DFT results

Crystal; Case; Theory; Remark; n-SBH shift relative to the undoped interface [eV]
Si(001)/CoSi2(001) heterointerface of the sevenfold type with Sn atoms occupying Si sites; 1.69×10¹⁴ atoms/cm²; DFT-r2SCAN; "a lone dopant may differ; an idealized interface; this method failed its lab check"; -0.02
N in place of Si at the interface of MoSi2(001) on Si(110); 1.59×10¹⁴ per cm²; DFT-HSE06; "another sort of site lies lower; a lone dopant may differ; an idealized interface; the same calculation in r2SCAN failed its lab check"; 0.09
Si(001)/NiSi(212) heterointerface with Sn atoms occupying Si sites; 1.69×10¹⁴ atoms/cm²; DFT-HSE06; "an idealized interface; the same calculation in r2SCAN failed its lab check"; -0.06
Pt_Ti substitutional defect at the interface between TiN(001) and Si(001); 1.35×10¹⁴ atoms/cm²; DFT-r2SCAN; "an idealized interface; this method failed its lab check"; 0.14
Pt in place of Sc at the interface of ScSi(010) on Si(001); 0.42×10¹⁴ per cm²; DFT-r2SCAN; "another sort of site lies lower; the Fermi level reaches a band edge; an idealized interface; this method failed its lab check"; 0.01
C_As at the As-terminated ErAs(001)/GaAs(001) interface; 0.78×10¹⁴ atoms/cm²; DFT-r2SCAN; "the Fermi level reaches a band edge; an idealized interface; this method failed its lab check on Si and Ge"; 0.01
interstitial O at the NiSi0.5Ge0.5(010)/Si0.5Ge0.5(001) interface; 0.81×10¹⁴ atoms/cm²; DFT-r2SCAN; "another sort of site lies lower; the Fermi level reaches a band edge; an idealized interface; this method failed its lab check"; 0.01
substitutional Be on the Ga/In site at the TiN(001)/In0.5Ga0.5As(001) interface; 1.44×10¹⁴ atoms/cm²; DFT-HSE06; "the Fermi level reaches a band edge; includes band bending; a coarse k-mesh; an idealized interface; the same calculation in r2SCAN failed its lab check on Si and Ge"; 0.98
Si(001)/HfSi2(010) heterointerface with C atoms occupying Si sites; 1.69×10¹⁴ atoms/cm²; DFT-HSE06; "another sort of site lies lower; a lone dopant may differ; an idealized interface; the same calculation in r2SCAN failed its lab check"; 0.12
NiSi(001)/Si(001) interface with interstitial H; 1.12×10¹⁴ atoms/cm²; DFT-HSE06; "an idealized interface; the same calculation in r2SCAN failed its lab check"; -0.01
substitutional Se at the Al(001)/Si(001) interface, on the Si site; 1.69×10¹⁴ atoms/cm²; DFT-r2SCAN; "an idealized interface; this method failed its lab check"; -0.36
Sb in place of Si at the interface of ScSi(010) on Si(001); 0.42×10¹⁴ per cm²; DFT-r2SCAN; "the Fermi level reaches a band edge; an idealized interface; this method failed its lab check"; 0.00
Si(001)/WSi2(110) heterointerface with B atoms occupying Si sites; 1.12×10¹⁴ atoms/cm²; DFT-r2SCAN; "an idealized interface; this method failed its lab check"; -0.03
substitutional Sb at the Al(001)/Si(001) interface, on the Si site; 1.69×10¹⁴ atoms/cm²; DFT-r2SCAN; "a lone dopant may differ; an idealized interface; this method failed its lab check"; -0.15
S substituting for As at the Pd(001)/GaAs(001) interface; 1.56×10¹⁴ atoms/cm²; DFT-HSE06; "a coarse k-mesh; an idealized interface; the same calculation in r2SCAN failed its lab check on Si and Ge"; -0.25
Ge in place of Si at the interface of TiN(001) on Si(001); 1.35×10¹⁴ per cm²; DFT-HSE06; "a coarse k-mesh; an idealized interface; the same calculation in r2SCAN failed its lab check"; -0.01